Formula, Case, Theory, Remark, High-frequency relative permittivity ε_∞ perpendicular to c, High-frequency relative permittivity ε_∞ along c
wurtzite AlN, (0001) film at +1% biaxial strain, r2SCAN meta-GGA, the same calculation in r2SCAN+rVV10 missed its lab check, 4.20, 4.37
"wurtzite AlN alloyed with Mg and Hf at 12.5% and 12.5% of the cation sites, respectively", "stress-free, Al36Mg6Hf6N48 SQS supercell, one configuration", r2SCAN+rVV10, this method missed its lab check, 4.62, 4.90
wz-AlN with a cation-site Ga concentration of 50%, "stress-free, Al24Ga24N48 SQS supercell, one configuration", HSE06 hybrid DFT, the same calculation in r2SCAN+rVV10 missed its lab check, 4.58, 4.73
"w-GaN with 50% Sc on the cation sublattice, ordered as complete columns parallel to c", fully relaxed Ga24Sc24N48 supercell, r2SCAN+rVV10, this method missed its lab check, 5.89, 6.02
wurtzite Al0.67Sc0.33N with substitutional Be (8.33% of cations) and substitutional O (8.33% of anions), "stress-free, Al28Sc16Be4N44O4 SQS supercell, one configuration", r2SCAN+rVV10, this method missed its lab check, 4.83, 5.12
Mg-substituted wurtzite ZnO (50% of all cation sites) with neighboring c-plane cation layers filled one by one, fully relaxed Zn24Mg24O48 supercell, GGA-PBEsol, the same calculation in r2SCAN+rVV10 missed its lab check, 3.89, 3.78
wurtzite AlN with B on 12.5% of the cation sites and Gd on 12.5% of the cation sites, "stress-free, one quasi-random Al36B6Gd6N48 cell", HSE06 hybrid DFT, the same calculation in r2SCAN+rVV10 missed its lab check, 4.65, 4.74
wurtzite GaN with Hf on 6.25% of the cation sites and compensating vacancies on 2.08% of the cation sites, "stress-free, one quasi-random Ga44Hf3N48 cell", DFT-LDA, the same calculation in r2SCAN+rVV10 missed its lab check, 5.82, 6.00
wz-GaN with a cation-site In concentration of 8.33%, "(0001) film, -1% epitaxial strain, one Ga44In4N48 SQS supercell", r2SCAN+rVV10, this method missed its lab check, 5.47, 5.72
wz-AlN with a cation-site Sc concentration of 8.33%, "(0001) film, 0% epitaxial strain, one Al44Sc4N48 SQS supercell", GGA-PBEsol, the same calculation in r2SCAN+rVV10 missed its lab check, 4.76, 5.01
"wurtzite AlN alloyed with Li and Ta at 12.5% and 12.5% of the cation sites, respectively", "stress-free, Al36Li6Ta6N48 SQS supercell, one configuration", r2SCAN meta-GGA, "the same calculation in r2SCAN+rVV10 missed its lab check; the gap is narrow, which makes responses unsure", 5.29, 6.04
wz-Al0.67Sc0.33N with a cation-site Ga concentration of 8.33%, "(0001) film, -1% epitaxial strain, one Al28Sc16Ga4N48 SQS supercell", r2SCAN+rVV10, this method missed its lab check, 5.05, 5.27
"wurtzite AlN alloyed with Be and Zr at 8.33% and 8.33% of the cation sites, respectively", "stress-free, Al40Be4Zr4N48 SQS supercell, one configuration", DFT-LDA, the same calculation in r2SCAN+rVV10 missed its lab check, 4.96, 5.26
wurtzite GaN with Ca on 16.7% of the cation sites and Ti on 16.7% of the cation sites, "(0001) film at +2% biaxial strain, one quasi-random Ga32Ca8Ti8N48 cell", GGA-PBEsol, the same calculation in r2SCAN+rVV10 missed its lab check, 6.72, 6.85
Si-doped wurtzite ZnO with Si on 4.17% of cation sites and charge-compensating vacancies on 4.17% of cation sites, "stress-free, Zn44Si2O48 SQS supercell, one configuration", DFT-LDA, the same calculation in r2SCAN+rVV10 missed its lab check, 4.70, 4.78
"wurtzite GaN alloyed with Zn and Si at 8.33% and 8.33% of the cation sites, respectively", "stress-free, Ga40Zn4Si4N48 SQS supercell, one configuration", r2SCAN meta-GGA, the same calculation in r2SCAN+rVV10 missed its lab check, 5.34, 5.53
"wurtzite AlN alloyed with Zn and Ti at 16.7% and 16.7% of the cation sites, respectively", "(0001) film, -3% epitaxial strain, one Al32Zn8Ti8N48 SQS supercell", DFT-LDA, the same calculation in r2SCAN+rVV10 missed its lab check, 5.77, 6.12
wurtzite GaN with Sc on 16.7% of the cation sites, "(0001) film at -2% biaxial strain, one quasi-random Ga40Sc8N48 cell", r2SCAN meta-GGA, the same calculation in r2SCAN+rVV10 missed its lab check, 5.48, 5.74
"wurtzite GaN alloyed with Sr and Ge at 12.5% and 12.5% of the cation sites, respectively", "stress-free, Ga36Sr6Ge6N48 SQS supercell, one configuration", GGA-PBEsol, "the same calculation in r2SCAN+rVV10 missed its lab check; the gap is narrow, which makes responses unsure", 6.47, 6.56
wz-AlN with a cation-site Y concentration of 8.33%, "(0001) film, 0% epitaxial strain, one Al44Y4N48 SQS supercell", r2SCAN meta-GGA, the same calculation in r2SCAN+rVV10 missed its lab check, 4.44, 4.61
"wurtzite GaN alloyed with Li and Si at 8.33% and 16.7% of the cation sites, respectively", "stress-free, Ga36Si8Li4N48 SQS supercell, one configuration", r2SCAN+rVV10, this method missed its lab check, 5.11, 5.26
wurtzite AlN with substitutional Be (4.17% of cations) and substitutional O (4.17% of anions), "stress-free, Al46Be2N46O2 SQS supercell, one configuration", r2SCAN+rVV10, this method missed its lab check, 4.13, 4.32
wz-AlN with a cation-site Dy concentration of 8.33%, "stress-free, Al44Dy4N48 SQS supercell, one configuration", GGA-PBEsol, the same calculation in r2SCAN+rVV10 missed its lab check, 4.87, 5.08
wurtzite Al0.75Sc0.25N with Zn on 4.17% of the cation sites and Zr on 4.17% of the cation sites, "stress-free, one quasi-random Al32Sc12Zr2Zn2N48 cell", GGA-PBEsol, the same calculation in r2SCAN+rVV10 missed its lab check, 5.48, 5.79